| formula | case | method | remark | thermochemical threshold energy at 0 K [eV] |
|---|---|---|---|---|
| gas-phase dissociative electron attachment e⁻ + CoCp(chd) → Co(chd) + Cp⁻ | chd: 1,3-cyclohexadiene | ωB97M-V//ωB97X-D3(BJ) | not checked against measurements; the double hybrid and the other functionals disagree; a ground state's spin is unsure | 2.41 |
| gas-phase dissociative ionization e⁻ + MnCp(CO)(PH3) → MnCp(CO)⁺ + PH3 + 2 e⁻ | - | PBE0-D3(BJ)//ωB97X-D3(BJ) | not checked against measurements; a ground state's spin is unsure | 6.80 |
| gas-phase dissociative ionization e⁻ + Mg(SiMe3)Cl → MgCl⁺ + SiMe3 + 2 e⁻ | - | CCSD(T)//ωB97X-D3(BJ) | not checked against measurements | 10.18 |
| gas-phase dissociative ionization e⁻ + SnCl3(SMe) → SnCl3 + SMe⁺ (rearranged) + 2 e⁻ | - | B2GP-PLYP-D3(BJ)//ωB97X-D3(BJ) | not checked against measurements | 10.65 |
| gas-phase dissociative ionization e⁻ + Se(tBu)2 → Se(tBu)⁺ + tBu + 2 e⁻ | - | r2SCAN-D4//ωB97X-D3(BJ) | not checked against measurements | 10.42 |
| gas-phase ion-pair formation e⁻ + PMe2(OtBu) → PMe2⁻ + OtBu⁺ (rearranged) + e⁻ | - | CCSD(T)//ωB97X-D3(BJ) | not checked against measurements | 9.03 |
| gas-phase dissociative electron attachment e⁻ + SiCl3(iPr-amd) → SiCl3⁻ + iPr-amd | iPr-amd: N,N'-diisopropylacetamidinato | r2SCAN-D4//ωB97X-D3(BJ) | not checked against measurements | 1.20 |
| gas-phase dissociative ionization e⁻ + Cu(acac)(PMe3) → Cu(PMe3)⁺ + acac + 2 e⁻ | acac: acetylacetonato | ωB97M-V//ωB97X-D3(BJ) | not checked against measurements | 9.38 |